Calculated properties

compound; symmetry; functional; phonon free energy at 50 K [meV per atom]; phonon free energy at 100 K [meV per atom]; phonon free energy at 200 K [meV per atom]; phonon free energy at 298 K [meV per atom]; phonon free energy at 600 K [meV per atom]; phonon free energy at 1000 K [meV per atom]
BaErCuSe3; Cmcm, no. 63; r²SCAN+rVV10; 22; 16; -9; -46; -203; -472
Ti8GeSi7; P-1; r²SCAN; 53; 52; 43; 26; -66; -245
Mn3TiS6; R3, no. 146; r²SCAN; 37; 34; 19; -6; -125; -343
RbGdS2; R-3m, no. 166; r²SCAN+rVV10; 28; 24; 2; -30; -172; -420
Mg6CrS8; Fm-3m, no. 225; r²SCAN; 40; 38; 25; 1; -111; -320
SrGeRuO5; C2/c, no. 15; r²SCAN; 68; 67; 58; 41; -45; -214
CuZnP2O7; P-1, no. 2; r²SCAN; 90; 89; 81; 67; -8; -158
BaSrTiO4; I4mm, no. 107; r²SCAN; 53; 50; 38; 17; -85; -279
Sr3O2(SO4); Cmc21, no. 36; r²SCAN; 69; 65; 51; 29; -73; -263
BaAg2GeSe4; I222, no. 23; r²SCAN+rVV10; 21; 13; -16; -56; -223; -505
CuAlGeS4; I-4, no. 82; r²SCAN; 45; 43; 29; 6; -106; -311
InGaAlSb3; Imm2; r²SCAN+rVV10; 27; 22; -1; -36; -184; -440